When a F interstitial complexed with Zn on a lattice site (Fᵢ–Zn_Si) in diamond cubic Si (charge +1, spin 1, about Cs symmetry, nucleus: Si with 3 Si at 2.32 to 2.34 Å and 1 Zn at 2.42 Å, 4.2 Å from the atom with the most spin, mean of 2 alike) is calculated with HSE06 (remark: the ground state is unsure; not fully relaxed; sensitive to the k-mesh; the isotropic part lacks core polarization), the isotropic ²⁹Si hyperfine coupling a is -21.5 MHz and the axial ²⁹Si hyperfine coupling b (A∥ = a + 2b) is -16.3 MHz.